{"formula": "ScHf4Zr3N8", "sg": "R-3m", "xc": "r2SCAN", "quadrupole coupling size (Zr) [MHz]": 2.41, "highest NQR line (Zr) [MHz]": 0.643}
{"formula": "CuTi2O2(PO4)2", "sg": "P2_1/c", "xc": "r2SCAN", "quadrupole coupling size (Ti) [MHz]": 19.6, "highest NQR line (Ti) [MHz]": 3.93, "field gradient Vzz (P) [×10²¹ V/m²]": 1.83, "field gradient's asymmetry (P)": 0.53}
{"formula": "Sr2RuAuN", "sg": "P4/mmm", "xc": "r2SCAN", "quadrupole coupling size (Ru) [MHz]": 280, "highest NQR line (Ru) [MHz]": 84.0, "field gradient Vzz (N) [×10²¹ V/m²]": -5.93, "field gradient's asymmetry (N)": 0.00, "quadrupole coupling size (N) [MHz]": 2.93, "highest NQR line (N) [MHz]": 2.20}
{"formula": "C15H20BrNO3", "sg": "P21", "xc": "r2SCAN+rVV10", "quadrupole coupling size (Br) [MHz]": 550, "highest NQR line (Br) [MHz]": 276}
{"formula": "CaSc2Ru", "sg": "P4/mmm", "xc": "r2SCAN", "quadrupole coupling size (Sc) [MHz]": 3.71, "highest NQR line (Sc) [MHz]": 0.796, "field gradient Vzz (Ru) [×10²¹ V/m²]": 5.28, "field gradient's asymmetry (Ru)": 0.00, "quadrupole coupling size (Ru) [MHz]": 58.7, "highest NQR line (Ru) [MHz]": 17.6}
{"formula": "Sr6Au2NS", "sg": "P2_1/c", "xc": "r2SCAN+rVV10", "quadrupole coupling size (S) [MHz]": 1.18, "highest NQR line (S) [MHz]": 0.600}
{"formula": "K2CuPd3F12", "sg": "C2/m", "xc": "r2SCAN+U", "quadrupole coupling size (Cu) [MHz]": 98.2, "highest NQR line (Cu) [MHz]": 49.1}
{"formula": "rubidium lithium molybdate (RbLiMoO4)", "sg": "Cc", "xc": "r2SCAN", "quadrupole coupling size (Li) [MHz]": 0.045, "highest NQR line (Li) [MHz]": 0.022, "field gradient Vzz (Mo) [×10²¹ V/m²]": -1.00, "field gradient's asymmetry (Mo)": 0.96, "quadrupole coupling size (Mo) [MHz]": 0.534, "highest NQR line (Mo) [MHz]": 0.142}
{"formula": "LaGeI", "sg": "P-3m1", "xc": "r2SCAN+rVV10", "quadrupole coupling size (Ge) [MHz]": 55.1, "highest NQR line (Ge) [MHz]": 9.19, "field gradient Vzz (I) [×10²¹ V/m²]": 0.75, "field gradient's asymmetry (I)": 0.00, "quadrupole coupling size (I) [MHz]": 12.6, "highest NQR line (I) [MHz]": 3.77}
{"formula": "ordered Ba0.5Sr0.5PdTl2", "sg": "Amm2", "xc": "r2SCAN", "quadrupole coupling size (Sr) [MHz]": 37.1, "highest NQR line (Sr) [MHz]": 5.80}
{"formula": "Na2BaVSe4", "sg": "I-42m", "xc": "r2SCAN+rVV10", "quadrupole coupling size (Ba) [MHz]": 34.1, "highest NQR line (Ba) [MHz]": 17.0, "field gradient Vzz (V) [×10²¹ V/m²]": -4.89, "field gradient's asymmetry (V)": 0.00, "quadrupole coupling size (V) [MHz]": 6.14, "highest NQR line (V) [MHz]": 1.32}
{"formula": "BaPd2Ge3", "sg": "Cmcm", "xc": "r2SCAN", "quadrupole coupling size (Pd) [MHz]": 77.3, "highest NQR line (Pd) [MHz]": 21.5}